Computed values

We ran HSE06 on a B interstitial defect (Bᵢ) in zinc-blende SiGe (an ordered alloy, charge 0, spin 1/2, about Cs symmetry, nucleus: Si with 4 Ge at 2.37 to 2.40 Å, 5.5 Å from the atom with the most spin, mean of 2 alike) (remark: this charge is never the stable one) and found that its net unpaired spin inside the atomic Voronoi polyhedron is 0.014 electrons, its net s-electron spin within the atom's projector augmented-wave sphere is 0.002 electrons and its p-orbital spin population in the atom's PAW sphere is 0.004 electrons.
When interstitial Ta in monoclinic HfO2 (P21/c) (charge +2, spin 1/2, about C1 symmetry, nucleus: O with 3 Hf at 2.11 to 2.32 Å and 1 Ta at 2.19 Å, 2.19 Å from the atom with the most spin) is calculated with DD-PBE0 on HSE06 geometries (remark: the sign means little, as η is near 1), the ¹⁷O quadrupole coupling constant is 2.75 MHz.
When gaseous Pd(allyl)F⁺ (doublet, cation of: (allyl)fluoropalladium) is calculated with ωB97X-D3(BJ), the Hirshfeld partial charge on palladium is 0.89 e, the net charge on the allyl group from Hirshfeld population analysis is 0.44 e, the Hirshfeld partial charge on fluorine is -0.33 e, the Hirshfeld atomic spin population of palladium is 0.78, the Hirshfeld spin population on the allyl ligand is 0.02 and the Hirshfeld atomic spin population of fluorine is 0.20.
When an In atom (bonded to 6 O; 2.76 Å from the defect) at an O vacancy holding two H (charge 0; as two H on metals; the missing O was bonded to 3 In; nearest metals In at 1.9 Å, In at 2.1 Å, In at 2.1 Å, In at 3.7 Å and In at 3.7 Å) in amorphous indium gallium oxide with an atomic In:Ga ratio of 3:1 is calculated with HSE06 on r²SCAN geometries (remark: such values missed their lab check, which had only other elements; a learned potential made the glass), the indium-115 quadrupolar coupling C_Q is -208 MHz.